Calculated properties

Formula, System, Method, Remark, Result
diamond (C), "arsenic substitutional next to a nitrogen substitutional, charge +1, spin 1/2, about Cs symmetry, nucleus: C with 4 C at 1.48 to 1.55 Å, 1.48 Å from the atom with the most spin, mean of 2 alike", PBEsol on HSE06 geometries, -, ¹³C isotropic hyperfine parameter a_iso -18.9 MHz; ¹³C anisotropic hyperfine parameter b (A∥ = a + 2b) 1.27 MHz; ∫(ρ↑ − ρ↓) dV over the atom's Voronoi cell 0.007 electrons
4H-SiC, "aluminum substituting for silicon next to boron substituting for carbon, 4H polytype, charge -1, spin 1/2, on the hexagonal site of Si and the quasi-cubic site of C, about Cs symmetry, nucleus: C with 3 Si at 1.85 Å and 1 Al at 1.96 Å, 3.29 Å from the atom with the most spin", r²SCAN on HSE06 geometries, in a test radical the isotropic part was over 25% off the all-electron value, ¹³C isotropic hyperfine parameter a_iso 11.7 MHz; ¹³C anisotropic hyperfine parameter b (A∥ = a + 2b) 3.58 MHz